| Crystal | Symmetry | System | Method | Remark | Result |
|---|---|---|---|---|---|
| InBi | - | (010)-oriented slab, thickness: approx. 8 Å, indexing: ordered cell, substitution: Ga for outermost In | HSE06 hybrid DFT | doubtful | N(E) within ~0.2 eV of E_F 0.458 states/eV per atom |
| SrSn₂Se₃ | Pmc2₁ | - | DFT (PBEsol) | - | volume 27.3 Å^3/atom |
| Ti3Ir2Ge3 | P-62m | (10-10) surface, 6.1 Å film | DFT-LDA | doubtful: it includes the strain energy of another functional's geometry | surface energy per unit area 2.32 J m⁻² |
| PbSbO2I | Cmcm | (100) surface, 11.5 Å film | revTPSS | - | electron affinity 4.48 eV |
| BaIr₄In₆ | I4̄2m | (100) surface, 10.5 Å thick | HSE06 hybrid DFT | - | theoretical band gap E_g 0.00 eV |
| ZrPd₄Zn₅ | P4/mmm | neutral point defect V_Zr, 40-atom supercell | r2SCAN+SOC | - | N(E) within ~0.4 eV of E_F 0.433 states/eV per atom |
| SrScCuTe₃ | Cmcm | - | r2SCAN meta-GGA | - | harmonic mean of the directional hole effective masses 0.308 m_0 |
| ordered Cd₀.₂Zn₀.₈O | I4̄ | - | SCAN | doubtful: it includes the strain energy of another functional's geometry | E_form -1.54 eV atom⁻¹ |
| Pd₈Si₂S | C2/m | - | DFT (PBEsol) | - | volume 14.2 Å^3/atom |
| Rh₃In₄ | R3̄m | (0001) surface, 7.2 Å thick | r2SCAN+SOC | - | N(E) within ~0.2 eV of E_F 0.555 states/eV per atom |
| TlCuHfSe₃ | Cmcm | neutral point defect V_Tl, 36-atom supercell, elemental reference states | optB88-vdW | doubtful: it includes the strain energy of another functional's geometry | formation energy E_f 1.21 eV |
| FePdAl₂ | P4/mmm | - | SevenNet-l3i5 (machine-learned potential) | - | polycrystalline shear modulus in the Voigt-Reuss-Hill approximation 77.43 GPa; E_VRH 208.7 GPa; C11 320.2 GPa; C12 179.8 GPa; C13 195.8 GPa; C33 274.1 GPa |
| K2AcBiTe4 | P2/m | - | revPBE0 | - | volume 40.5 Å^3/atom |
| CaMgAgGaSe4 | I-4 | - | optB88-vdW | doubtful: it includes the strain energy of another functional's geometry | mixing enthalpy with respect to I4̄2m Mg₂AgGaSe₄ and I4̄2m Ca₂AgGaSe₄ -1.931 meV/atom |
| CoNi2Si3 | P4/mmm | - | r2SCAN meta-GGA | - | reflectance at 589 nm 53.57 %; refractive index at 589 nm 2.533; extinction coefficient at 589 nm 3.056; refractive index at 193 nm 3.801; extinction coefficient at 193 nm 2.521 |
| BiSbTe₃ | Pmn2₁ | 2D form, 1-layer | HISS | - | theoretical band gap E_g 1.44 eV |
| SrCaIr₂In₈ | Pmm2 | - | r2SCAN meta-GGA | - | N(E) within ~0.4 eV of E_F 0.266 states/eV per atom; mixing enthalpy with respect to Pmma SrIrIn₄ and Pmma CaIrIn₄ 1.709 meV/atom |
| beta-Ta₂N | - | point defect P_N (site 2 of 2), 1 in every 9 substituted | HSE06 hybrid DFT | - | N(E) within ~0.4 eV of E_F 0.294 states/eV per atom |
| NiAu7 | Fm-3m | - | r2SCAN+SOC | doubtful | N(E) within ~0.4 eV of E_F 0.475 states/eV per atom |
| LaIr₄Se₈ | R3̄m | point defect P_Se (site 1 of 2), 1 in every 16 substituted | mBEEF | - | N(E) within ~0.4 eV of E_F 0.324 states/eV per atom |
| WRuNi₂ | I4/mmm | (100) surface, 7.3 Å thick | WC | - | N(E) within ~0.2 eV of E_F 1.072 states/eV per atom |
| Ti₃GaC | P4/mbm | - | HISS | - | theoretical band gap E_g 0.00 eV |
| BaFeP | P4/nmm | (101) surface, 10.6 Å thick | MACE-MPA-0 (machine-learned potential) | - | surface energy per unit area 0.82 J m⁻² |
| H₂CuSeO₅ | P1̄ | point defect P_O (site 5 of 5), 1 in every 20 substituted | DD-r2SCANH | - | theoretical E_LUMO − E_HOMO 2.371 eV; net spin magnetisation per cell 5 μ_B; largest single-site spin moment (m_max) 0.825 μ_B |